Calculated properties

We ran r2SCAN on Y3ScO6 (R-3) (uniaxial [11-20] strain of -2%) and found that its static k value is 13.
We ran r2SCAN on GaSe (Pnnm) and found that its static k value is 11. When GaSe (phase not stated) is measured, the static permittivity is 10.6 (in the basal plane).
We ran PBEsol on AcHgO6I (P312) (+3% biaxial strain in the (0001) plane) and found that its static k value is 19.
We ran r2SCAN on MgZnSSe (P-4m2) (under biaxial strain of +3% in the (001) plane) and found that its static k value is 8.
We ran PBEsol on LiNa2BiBr6 (R3) and found that its static k value is 8.
We ran PBEsol on LaLu4AgS8 (R3m) and found that its static k value is 13.
When HfSn3S7Se (R3m) is calculated with PBEsol (remark: doubtful), the static k value is 22.
When MgCdHg2S4 (Pm) is calculated with SOGGA11, the static k value is 12.
We ran PBEsol on CsLiTeCl6 (P312) and found that its static k value is 9.
When Zr3PbO8 (P-43m) is calculated with PBEsol, the static k value is 35.
We ran r2SCAN+D3(BJ) on strontium dioxide (Cmcm) (+2.25% strain along [001], no Poisson relaxation) and found that its static k value is 7.
When Na2BaSnBr6 (R3) is calculated with r2SCAN, the static k value is 11.